Formula & System & Theory & Remark & Core-level Ga 2p3/2 binding-energy shift (relative to the substrate's own line) [eV] \\
\hline
(010)-oriented β-Ga$_2$O$_3$ with a hydroxylated surface (terminal OH: 5.8 × 10¹⁴ cm⁻², bridging OH: 5.8 × 10¹⁴ cm⁻²) & surface Ga atom (bonded to 5 O, and to F of the adsorbate; 1.9 Å below the adsorbate-free surface's top heavy atom; Ga-O 1.88 to 2.12 Å, Ga-adsorbate F 2.06 Å) beside intact adsorbed MoF6, adsorption density 0.73 nm⁻² & HSE06 ΔSCF on r2SCAN+rVV10 geometries & its lab check passed, but had no case like this; at best metastable, as a reacted form is lower; a bond of the surface opens & 0.61 \\
bare GaN (10-10) substrate & Ga atom (in CH3Ga; bonded to C, and to 2 N and Ga of the surface) of reacted GaMe3 (split into CH3Ga (on Ga and N) and 2 × CH3 (on Ga)), adsorption density 1.01 nm⁻² & HSE06 ΔSCF on r2SCAN+rVV10 geometries & its lab check passed, but had no case like this; other products may be lower & 1.64 \\